{"compound": "W", "space_group": "Fm-3m", "method": "GGA-PBEsol", "density of states within about 0.2 eV of the Fermi level [states/eV per atom]": 1.254, "mean Fermi velocity [10⁵ m/s]": 4.873}
{"compound": "WReS4", "space_group": "P21/m", "system": "at 6 GPa", "method": "r2SCAN+rVV10", "volume [Å³ per atom]": 17}
{"compound": "HfZr3Ti2N6", "space_group": "Amm2", "system": "-1.5% biaxial strain in the (001) plane", "method": "GGA-PBE", "density of states within about 0.4 eV of the Fermi level [states/eV per atom]": 0.361, "energy relative to the unstrained cell [meV/atom]": 10.38, "mean in-plane stress, positive in tension [GPa]": -9.794}
{"compound": "PtNiGeSi", "space_group": "Pm", "method": "PET-OMat-S (machine-learned potential)", "shear modulus (Hill average) [GPa]": 58.53, "Young's modulus (Hill average) [GPa]": 155.6}